Calculated properties

r2SCAN+SOC run on orthorhombic CaSn2Se3 (space group Immm) (remark: The undoped crystal's own electrons and holes change the coefficient by 10 μV/K or more up to 10¹⁹ per cm³ at 900 K, and the second set's often at heavier doping and lower temperature too. Those values hang on the gap, and on giving electrons and holes the same relaxation time. r2SCAN usually makes a gap too narrow. HSE06 gives these bands a gap of 0.72 eV) finished: undoped Seebeck coefficient (300 K) = 110 μV/K, undoped Seebeck coefficient (600 K) = 41 μV/K, undoped Seebeck coefficient (900 K) = 20 μV/K
r2SCAN+SOC run on β-BaZn2As2 (space group I4/mmm) (remark: The undoped crystal's own electrons and holes change the coefficient by 10 μV/K or more up to 10¹⁹ per cm³ at 300 K, up to 10²⁰ at 600 K and up to 10²⁰ at 900 K, and the second set's often at heavier doping and lower temperature too. Those values, of which some even have their sign reversed, hang on the overlap, and on giving electrons and holes the same relaxation time. r2SCAN can close a real gap. HSE06 gives these bands a gap of 0.27 eV) finished: undoped Seebeck coefficient (a, 300 K) = -124 μV/K, undoped Seebeck coefficient (a, 600 K) = -121 μV/K, undoped Seebeck coefficient (a, 900 K) = -103 μV/K, undoped Seebeck coefficient (c, 300 K) = 172 μV/K, undoped Seebeck coefficient (c, 600 K) = 162 μV/K, undoped Seebeck coefficient (c, 900 K) = 146 μV/K
r2SCAN+SOC run on cubic K2Pb2O3 (space group I2_13) finished: undoped Seebeck coefficient (900 K) = 173 μV/K
r2SCAN+SOC run on monoclinic Zr2TiNi2Pd2As4 (space group Pm) (remark: The undoped crystal's own electrons and holes change the coefficient by 10 μV/K or more up to 10²⁰ per cm³ at 300 K, up to 10²¹ at 600 K and up to 10²¹ at 900 K, and the second set's often at heavier doping and lower temperature too. Those values, of which some even have their sign reversed, hang on the overlap, and on giving electrons and holes the same relaxation time. r2SCAN can close a real gap. HSE06 gives these bands no gap) finished: undoped Seebeck coefficient (third, 300 K) = 5 μV/K, undoped Seebeck coefficient (third, 600 K) = -27 μV/K, undoped Seebeck coefficient (third, 900 K) = -54 μV/K
r2SCAN+SOC run on orthorhombic Ca3LaP2N (space group Immm) (remark: The undoped crystal's own electrons and holes change the coefficient by 10 μV/K or more up to 10¹⁸ per cm³ at 900 K, and the second set's often at heavier doping and lower temperature too. Those values hang on the gap, and on giving electrons and holes the same relaxation time. r2SCAN usually makes a gap too narrow. HSE06 gives these bands a gap of 1.41 eV) finished: undoped Seebeck coefficient (a, 600 K) = -772 μV/K, undoped Seebeck coefficient (a, 900 K) = -576 μV/K, undoped Seebeck coefficient (b, 600 K) = 655 μV/K, undoped Seebeck coefficient (b, 900 K) = 503 μV/K, undoped Seebeck coefficient (c, 600 K) = -866 μV/K, undoped Seebeck coefficient (c, 900 K) = -626 μV/K
HSE06+SOC run on Ba2Ca2P2O (space group I4/mmm) finished: undoped Seebeck coefficient (600 K) = -177 μV/K, undoped Seebeck coefficient (900 K) = -175 μV/K
r2SCAN+SOC run on tetragonal Sc2TiRh5B2 (space group P4/mbm) (remark: The undoped crystal's own electrons and holes change the coefficient by 10 μV/K or more up to 10²¹ per cm³ at 300 K, up to 10²¹ at 600 K and up to 10²¹ at 900 K, and the second set's often at heavier doping and lower temperature too. Those values, of which some even have their sign reversed, hang on the overlap, and on giving electrons and holes the same relaxation time. r2SCAN can close a real gap) finished: undoped Seebeck coefficient (a, 300 K) = -20 μV/K, undoped Seebeck coefficient (a, 600 K) = -23 μV/K, undoped Seebeck coefficient (a, 900 K) = -16 μV/K, undoped Seebeck coefficient (c, 300 K) = -4 μV/K, undoped Seebeck coefficient (c, 600 K) = -8 μV/K, undoped Seebeck coefficient (c, 900 K) = -11 μV/K
r2SCAN+SOC run on MgSnTe2 (space group R-3m) (remark: The undoped crystal's own electrons and holes change the coefficient by 10 μV/K or more up to 10¹⁹ per cm³ at 300 K, up to 10²⁰ at 600 K and up to 10²⁰ at 900 K, and the second set's often at heavier doping and lower temperature too. Those values, of which some even have their sign reversed, hang on the overlap, and on giving electrons and holes the same relaxation time. r2SCAN can close a real gap. HSE06 gives these bands no gap) finished: undoped Seebeck coefficient (300 K) = -63 μV/K, undoped Seebeck coefficient (600 K) = -93 μV/K, undoped Seebeck coefficient (900 K) = -104 μV/K